Simulation summary

formula; system; method; remark; result
amorphous SiOCN containing 11 atomic percent hydrogen (modeled as Si40O40N18C10H14); reaction Si-C + NH3 → Si-NH2 + H-C of one molecule with one Si-C bond, averaged over 3 representative bonds; PBE0-D3(BJ) on r2SCAN+rVV10 geometries; "the same calculation in r2SCAN+rVV10 missed its lab check on reaction energies; the glass is a bond-switching model"; reaction energy (from the free gas and the empty glass, negative if favourable) 0.60 eV
*CH3CC → *CH2CC + *H on CoSi2(111) (Si-terminated); -; optB88-vdW//rev-vdW-DF2; not checked against measurements; reaction energy (each species adsorbed separately) 0.49 eV
CH3CH(CH2)OH* → CH3C(CH2)OH* + H* on Rh(111); -; rev-vdW-DF2; not checked against measurements; reaction energy (each species adsorbed separately) -0.36 eV
reaction tmm* → CH2C(CH)CH2* + H* on Ru(0001); tmm: trimethylenemethane; rev-vdW-DF2; not checked against measurements; reaction energy (each species adsorbed separately) 0.20 eV
a-Si3N4 with an areal density of 4.3 per nm² for NH2 and 4.3 per nm² for NH; "reaction [C5H7O2]* + Hf(MeCp)2Me(OMe) → Me* + [C5H7O2]Hf(MeCp)2(OMe) (Hf(MeCp)2Me(OMe) = methoxo(methyl)bis(methylcyclopentadienyl)hafnium) at a full inhibitor layer of acetylacetone (enol) (bound by Hacac + NH2* → C5H7O2* + NH3; 3.4 per nm²), less one molecule per cell,, lateral cell area: 1.16 nm²"; optB88-vdW//r2SCAN+rVV10; "not checked against measurements; its edge-sharing tetrahedra may be unusually reactive; one patch of a glass that a learned potential made; the slab has a lower form"; "reaction energy (from the separated reactants to the adsorbed products) -1.91 eV; reaction energy (from the separated reactants to the separated products) -0.56 eV"
clean Si(001)-(2×1) surface with rebonded SB step edges; "reaction GeCl2(g) → GeCl2* (addition to dangling bonds; the Ge atom bridges the two sites) at two neighbouring rebonded atoms at a step's foot (bare Si and bare Si), 4.73 nm² slab cell"; RPBE//r2SCAN+rVV10; "not checked against measurements; a structure isn't fully relaxed; its electronic state is in doubt; the steps were kept buckled, though a level form with spins is lower in some methods"; reaction energy (from the separated reactants to the product) -1.39 eV
surface reaction Ni(CH3N(CH3)CH2C(CH3)O)_ads → Ni_ads + CH3N(CH3)CH2C(CH3)O_ads on Ni/Si-terminated NiSi(111); -; r2SCAN+rVV10//rev-vdW-DF2; this method puts whole depositions too far uphill; reaction energy (each species adsorbed separately) -0.46 eV
amorphous Si4O5N2; reaction Si-N + HF → Si-F + H-N of one molecule with one Si-N bond, at one 1.62 Å bond picked for a low transition state, with the attacked Si bonded to 4 N, and the leaving N to 2 Si at an angle of 142° to the bond; rev-vdW-DF2 on r2SCAN+rVV10 geometries; "the same calculation in r2SCAN+rVV10 missed its lab check on reaction energies; a learned potential made the glass; the attacked bond doesn't fully break"; reaction energy (from the free gas and the empty glass, negative if favourable) -1.51 eV
the reaction CH2C(O)O* → CHC(O)O* + H* on Ir(211); -; optB88-vdW//rev-vdW-DF2; not checked against measurements; reaction energy (each species adsorbed separately) -0.01 eV
elementary step Rh(PF3)2* + AlH3Cl* → RhH(PF3)2* + AlH2Cl* on Al/Rh-terminated RhAl(110); -; optB88-vdW//rev-vdW-DF2; this method puts whole depositions too far uphill; reaction energy (each species adsorbed separately) -0.11 eV
CH3CHCH2* → CH3CHCH* + H* on Hf/N-terminated HfN(100); -; RPBE//rev-vdW-DF2; "not checked against measurements; the program warned about an electronic state"; reaction energy (each species adsorbed separately) 0.06 eV
SiCO glass without hydrogen (carbon content 9 at.%, represented by Si42C10O64); reaction Si-O + NH3 → Si-NH2 + H-O of one molecule with one Si-O bond, at one Si–O–Si bridge of 125° chosen for a low-energy transition state and product, scissile bond 1.68 Å, 3 O and 1 C around the attacked Si, 2 Si around the leaving O; PBE0-D3(BJ) on r2SCAN+rVV10 geometries; "the same calculation in r2SCAN+rVV10 missed its lab check on reaction energies; the glass is a bond-switching model"; reaction energy (from the free gas and the empty glass, negative if favourable) -1.26 eV
amorphous Al2O3 surface bearing 7.2 OH groups per nm²; reaction O-H* + HfCp(OMe)3 → O-Hf(OMe)3* + CpH (HfCp(OMe)3 = (cyclopentadienyl)trimethoxohafnium), lateral cell area: 1.11 nm²; HSE06-D3(BJ)//r2SCAN+rVV10; "not checked against measurements; one patch of a glass that a learned potential made; other bonds change too; the slab has a lower form"; "reaction energy (from the separated reactants to the adsorbed products) -2.94 eV; reaction energy (from the separated reactants to the separated products) -2.19 eV; desorption energy of the gaseous product 0.75 eV"
dissociation of adsorbed Ni(CH2CHCH2) into adsorbed Ni(CH2CHCH) and H on Al(CH3)-precovered Al/Ni-terminated NiAl(110) (6.4 Al(CH3)/nm²); simulation cell of 0.94 nm² in the surface plane; RPBE//rev-vdW-DF2; "this method puts whole depositions too far uphill; the layer rearranges into a higher form than its reference, and a lower one may exist; an adsorbed state may be short-lived"; reaction energy (each species adsorbed separately) 1.07 eV
non-crystalline SiO2 with 1 mol of OH per 6 mol of Si (simulation cell Si36O75H6); reaction Si-O + H2O → Si-OH + H-O of one molecule with one Si-O bond, at a typical Si–O–Si linkage of 171°, breaking bond 1.61 Å, target Si bonded to 4 O, leaving O to 2 Si; r2SCAN+rVV10; "this method missed its lab check on reaction energies; the glass is a bond-switching model"; reaction energy (from the free gas and the empty glass, negative if favourable) -0.13 eV
*AlHCl2 → *AlHCl + *Cl on RuAl(100) (Al-terminated); -; RPBE//rev-vdW-DF2; this method puts whole depositions too far uphill; reaction energy (each species adsorbed separately) 0.31 eV
Si0.5Ge0.5(100)-(2×1):Cl (one Cl per dimer atom); "etch step (*Ge)SiCl3 → *GeCl + SiCl2(g) (SiCl2 leaving; once the site has reacted with 2 Cl2), at the Si that starts bonded to Cl at 2.07, Cl at 2.07, Cl at 2.08, Cl at 2.69 and Ge at 2.55 Å, whose 2.07 Å bond breaks, whose 2.55 Å bond breaks, 1.22 nm² cell"; rev-vdW-DF2//r2SCAN+rVV10; "r2SCAN+rVV10 missed its lab check on desorption; includes the strain of a crowded layer; may include the relief of strain in an etched pit; one random arrangement of the alloy; other bonds change too"; "reaction energy (to the separated products) 1.08 eV; desorption energy of the gaseous product 0.43 eV"
reaction Al(CH3CH(CH2)CH3)3* + ScCp2Cl* → Al(CH3CH(CH2)CH3)3Cl* + ScCp2* on Al/Sc-terminated Al3Sc(111); -; optB88-vdW//rev-vdW-DF2; this method puts whole depositions too far uphill; reaction energy (each species adsorbed separately) 0.40 eV
methylated amorphous SiO2 (a model of SiOCH), with 2.8 Si-CH3 and 1.4 OH per nm²; reaction OH* + nPrCOOH → C4H7O2* + H2O (nPrCOOH = butanoic acid), 1.45 nm² cell; r2SCAN+rVV10; "not checked against measurements; one patch of a glass that a learned potential made; the slab may have a lower form"; "reaction energy (from the separated reactants to the adsorbed products) -0.45 eV; reaction energy (from the separated reactants to the separated products) -0.05 eV; desorption energy of the gaseous product 0.40 eV"
a-Si2N2O (NH2: 1.7 nm⁻², OH: 3.4 nm⁻², NH: 3.4 nm⁻²); reaction N-H* + Si2H6 → N-SiH2(SiH3)* + H2, lateral cell area: 1.18 nm²; ωB97M-V//r2SCAN+rVV10; "not checked against measurements; its edge-sharing tetrahedra may be unusually reactive; one patch of a glass that a learned potential made; the slab has a lower form"; "reaction energy (from the separated reactants to the adsorbed products) -0.46 eV; reaction energy (from the separated reactants to the separated products) -0.45 eV"
SiCl2N(C(CH3)(NCH(CH3)2))(CH(CH3)2)* → iPr-amd* + SiCl2* on the Co/Si-terminated CoSi(100) surface; iPr-amd: N,N'-diisopropylacetamidinate; r2SCAN+rVV10//rev-vdW-DF2; "not checked against measurements; the slab's lower magnetic state isn't used"; reaction energy (each species adsorbed separately) -0.25 eV
*CH3O → *HCHO + *H on Al3Ti(110) (Al-terminated); -; r2SCAN+rVV10//rev-vdW-DF2; not checked against measurements; reaction energy (each species adsorbed separately) 0.96 eV
amorphous SiCN:H dielectric whose H atomic fraction is 39% (represented by Si36N22C28H54); reaction Si-CH3 + H2O → Si-OH + CH4 of one molecule with one Si-CH3 bond, one bond chosen for a low TS, 1.86 Å long, coordination 3 N + 1 C at the attacked Si and 3 H + 1 Si at the leaving C, angles to the bond at that C 109°, 112°, 113°; rev-vdW-DF2 on r2SCAN+rVV10 geometries; "the same calculation in r2SCAN+rVV10 missed its lab check on reaction energies; the glass is a bond-switching model"; reaction energy (from the free gas and the empty glass, with the by-product removed to the gas, negative if favourable) -1.08 eV
bare niobium (110) facet; etch step ClF3(g) → Cl (on 3 Nb) + 3 F (each on 3 Nb) (ClF3 breaking its Cl-F bond), lateral cell area of 1.23 nm²; rev-vdW-DF2//r2SCAN+rVV10; not checked against measurements; reaction energy (from the separated reactants to the product) -14.69 eV